Computed values

We ran r²SCAN on a sheet of Bi2SSeTe (+1.5% biaxial strain in its plane) (remark: doubtful) and found that its electron affinity is 4.79 eV.
We ran BLYP on a two-dimensional (2D) nanosheet of HfSe$_{2}$ and found that its ionization potential is 6.15 eV.
When a two-dimensional (2D) nanosheet of HgCl$_{2}$ is calculated with LDA, the heat of formation is -0.93 eV/atom.
When CsGaO$_{2}$ in Fd$\bar{3}$m is calculated with GGA-PBEsol, the volume is 18.5 A^3/atom.
When Hf$_{4}$Nb$_{2}$CN$_{5}$ in P$\bar{3}$m1 is calculated with GGA-PBE (remark: doubtful: it includes the strain energy of another functional's geometry), the heat of formation is -1.32 eV/atom.
When Fe6GeSi in P4/mmm is calculated with r²SCAN, the calculated band gap E$_{g}$ is 0.00 eV.
We ran GGA-PBEsol on Mn$_{5}$CdSe in P4/mmm ((001) plane strained biaxially by +0.8%) and found that its DOS within ~0.4 eV of E$_{F}$ is 0.827 states/eV per atom, its maximum spin magnetic moment on a single atom is 3.201 Bohr magnetons, its E$_{strain}$ is 0.963 meV atom⁻¹ and its mean biaxial stress (tension positive) is 1.417 GPa.
When TiO$_{2}$-II (+1.6% [001] uniaxial strain) is calculated with GGA-PBEsol (remark: doubtful), the electron effective mass m* is 1.86 mₑ. Measurements on unstrained TiO2 (anatase, I41/amd) find an electron mass of 1 m_e (approximate).
We ran GGA-PBE on KLaTi$_{2}$O$_{6}$ in Amm2 (shear strain of +2.25% between the [100] and [001] directions) and found that its E$_{strain}$ is 1.651 meV atom⁻¹ and its shear stress τ is 1.948 GPa.
When La$_{2}$CoIn$_{8}$ in P4/mmm is calculated with PET-OMat-S (machine-learned potential), the K$_{0}$ is 56 GPa.
When Y$_{2}$TaAsO$_{8}$ in Cm is calculated with MACE-MPA-0 (machine-learned potential), the heat of formation is -2.83 eV/atom.
When InScN2 in P3m1 (+1% biaxial strain in the (0001) plane) is calculated with GGA-PBE, the electron effective mass m* is 0.20 mₑ.
We ran rev-vdW-DF2 on ordered WS$_{1.5}$Se$_{0.5}$ in P$\bar{3}$m1 and found that its heat of formation is -0.87 eV/atom.
When a two-dimensional (2D) nanosheet of Zn$_{2}$NBr (fixed Zn$_{2}$NCl cell) is calculated with PW91 (remark: doubtful), the electron affinity is 3.47 eV.
When SrLaGaO4 in I4mm (-0.5% biaxial strain in the (100) plane) is calculated with GGA-PBE, the calculated band gap E$_{g}$ is 3.37 eV.
We ran r²SCAN+rVV10 on a two-dimensional (2D) nanosheet of GeSc$_{2}$Se$_{4}$ (-1.5% in-plane biaxial strain) and found that its E$_{strain}$ is 4.301 meV atom⁻¹ and its avg. in-plane σ$_{2D}$ (tension > 0) is -2.501 N/m.